Simulation summary

- neptunium palladium antimonide (NpPd₂Sb) (P6₃/mmc): r2SCAN+rVV10 atomic volume 20.8 Å³/atom
- hafnium palladium germanide (HfPdGe) (Pnma): DFT-r2SCAN atomic volume 16.8 Å³/atom